| compound | symmetry | method | net magnetization [μ_B/atom] |
|---|---|---|---|
| monoclinic AgO5PPu | C2/c | r²SCAN | 0.50 |
| rhombohedral C2Cr3 | R-3c | r²SCAN | 0.00 |